Compound	Symmetry	Case	Functional	Result	measured
β-trisilicon tetranitride	P63/m	without spin polarization	DFT (r2SCAN)	theoretical density 3.20 g/cm^3; cohesion energy 6.02 eV atom⁻¹	Si3N4 (α, P31c): cohesive energy = 3993.2 kJ/mol; Si3N4 (β, P63/m): density = 3.2 g/cm³ (whisker)
Zn7P10	Fdd2	-	r²SCAN+rVV10	bulk modulus B 80 GPa	-